crystal, symmetry, case, method, result, experimental value
Al3BaZn, I4mm, -, PBEsol, "elastic constant C33 90.56 GPa; elastic constant C44 55.55 GPa; Drude plasma energy (mean over directions) 4.581 eV; Drude plasma energy (in the basal plane) 4.938 eV; Drude plasma energy (along c) 3.767 eV; resistivity times mean free path, ρλ (mean over directions) 17.69 10⁻¹⁶ Ω m²", -
Nb2VMoC4, R3m, -, PBEsol, elastic constant C33 541.4 GPa; elastic constant C44 234.4 GPa; Poisson's ratio (Hill average) 0.245; longitudinal speed of sound in a polycrystal 8.781 km/s; transverse speed of sound in a polycrystal 5.103 km/s; elastic Debye temperature 776.4 K, -
Nb2O11W2, R-3m, -, rVV10, elastic constant C33 39.80 GPa; elastic constant C44 18.63 GPa; Poisson's ratio (Hill average) 0.300, -
CaGeNiSn2, I4mm, -, PBEsol, "elastic constant C33 112.7 GPa; elastic constant C44 26.36 GPa; Drude plasma energy (mean over directions) 4.059 eV; Drude plasma energy (in the basal plane) 4.175 eV; Drude plasma energy (along c) 3.818 eV; resistivity times mean free path, ρλ (mean over directions) 21.14 10⁻¹⁶ Ω m²", -
BaCu2P2, I4/mmm, -, r²SCAN, elastic constant C33 79.52 GPa; elastic constant C44 47.00 GPa; Poisson's ratio (Hill average) 0.278; longitudinal speed of sound in a polycrystal 4.631 km/s; transverse speed of sound in a polycrystal 2.567 km/s; elastic Debye temperature 317.6 K, -
HfPtCuSi2, I-4m2, -, PBEsol, elastic constant C33 311.5 GPa; elastic constant C44 81.20 GPa; Poisson's ratio (Hill average) 0.334; longitudinal speed of sound in a polycrystal 5.000 km/s; transverse speed of sound in a polycrystal 2.498 km/s; elastic Debye temperature 340.1 K, -
ScZrZn, P4/nmm, -, PBEsol, "elastic constant C33 107.2 GPa; elastic constant C44 66.63 GPa; Drude plasma energy (mean over directions) 3.088 eV; Drude plasma energy (in the basal plane) 3.430 eV; Drude plasma energy (along c) 2.251 eV; resistivity times mean free path, ρλ (mean over directions) 16.32 10⁻¹⁶ Ω m²", -
Y2HfN3, P-3m1, -, PBEsol, elastic constant C33 396.5 GPa; elastic constant C44 161.3 GPa; Poisson's ratio (Hill average) 0.206; longitudinal speed of sound in a polycrystal 6.968 km/s; transverse speed of sound in a polycrystal 4.239 km/s; elastic Debye temperature 590.9 K, -
AsLaPt, I41md, -, PBEsol, elastic constant C33 215.9 GPa; elastic constant C44 35.50 GPa; Poisson's ratio (Hill average) 0.344; longitudinal speed of sound in a polycrystal 4.109 km/s; transverse speed of sound in a polycrystal 2.003 km/s; elastic Debye temperature 238.8 K, -
Al2WZn, I4/mmm, -, HSE06, elastic constant C33 360.8 GPa; elastic constant C44 119.1 GPa; Poisson's ratio (Hill average) 0.201; longitudinal speed of sound in a polycrystal 6.147 km/s; transverse speed of sound in a polycrystal 3.760 km/s; elastic Debye temperature 505.0 K, -
4H-SiC, P63mc, at 2.5 GPa, PBEsol, elastic constant C33 561.2 GPa; elastic constant C44 158.3 GPa; Poisson's ratio (Hill average) 0.181; longitudinal speed of sound in a polycrystal 12.17 km/s; transverse speed of sound in a polycrystal 7.595 km/s; elastic Debye temperature 1148 K, "SiC (4-layer polytype, P63mc) at ambient pressure: Poisson's ratio 0.21 (298 K, 4H or 6H polytype); SiC (4H, P63mc) at ambient pressure: longitudinal speed of sound 13.5 km/s, Debye temperature 1300 K (300 K); SiC (hexagonal (4H, 6H), P63mc) at ambient pressure: C33 565 GPa (single crystal, one value given for both 4H and 6H), C44 169 GPa (single crystal, one value given for both 4H and 6H); SiC (phase not stated) at ambient pressure: transverse speed of sound 7750 m/s (ceramic, ultrasonic pulse-echo)"
Ta2MoSi2, P4/mbm, -, PBEsol, elastic constant C33 308.6 GPa; elastic constant C44 160.9 GPa; Poisson's ratio (Hill average) 0.264; longitudinal speed of sound in a polycrystal 5.949 km/s; transverse speed of sound in a polycrystal 3.369 km/s; elastic Debye temperature 452.1 K, -